Simulation summary

formula & symmetry & case & functional & remark & vacuum work function [eV] \\
\hline
(001) Mg$_3$RhGa$_2$ surface & Immm, orthorhombic & 7.7 Å thick film & WC & - & 3.28 \\
(110) Sc$_3$AgIn$_2$ surface & P4/mmm, tetragonal & 7.1 Å thick film & r²SCAN+SOC & - & 3.88 \\
(110) half-Heusler CaAuBi surface & - & 14.5 Å thick film & DFT (PBEsol) & - & 3.46 \\
Pt3TaTeSe7 & Pm & sheet, 1 layer & HSE06+D3(BJ) & doubtful & 4.66 \\
Y2Ni2Sn & P4/mbm & (100) surface, 10.9 Å film & MS-B86bl & - & 2.76 \\
WIr3Co2 & - & (110) film, about 8 Å thick (on the ordered crystal's own axes), with Ni for the outermost Co & HISS & doubtful: the run may have ended in a false, metastable or unconverged electronic or spin state & 4.82 \\
MnV$_2$S$_6$ & C2/m, monoclinic & isolated sheet, 1 layer thick & rVV10 & doubtful & 5.67 \\
MnNi3 & I4/mmm & (100) surface, 5.2 Å film & DFT (PBEsol) & not the ground state & 4.81 \\
(11$\bar{2}$0) Sc$_4$GaC$_2$Sb surface & P$\bar{6}$m2, hexagonal & 5.0 Å thick film & vdW-DF3-opt2 & - & 3.79 \\
(100) Ti$_2$PtAl$_3$ surface & Cmmm, orthorhombic & 9.5 Å thick film & r²SCAN+SOC & - & 4.07 \\
(001) Ba$_2$Cu$_4$Zn$_5$ surface & C2/m, monoclinic & 18.7 Å thick film & GAM & - & 3.04 \\
(0001) NbNi$_3$ surface & P6$_3$/mmc, hexagonal & 8.5 Å thick film & DFT (PBEsol) & - & 4.93 \\
Hf$_2$MnRh & - & (110)-oriented slab, approximately 9 Å thick, with Fe on the outermost Mn sites & DFT (PBEsol) & - & 4.31 \\
(10$\bar{1}$0) Ta$_{10}$Ge$_7$ surface & P$\bar{3}$1m, trigonal & 13.4 Å thick film & DFT (PBEsol) & - & 4.72 \\
(101) ordered TiIn$_{0.8}$Ga$_{0.2}$ surface & P4/mmm, tetragonal & 11.6 Å thick film & r2SCAN meta-GGA & - & 3.66 \\
V4Mo5 & I4/mmm & (110) surface, 6.5 Å film & r2SCAN meta-GGA & - & 4.74 \\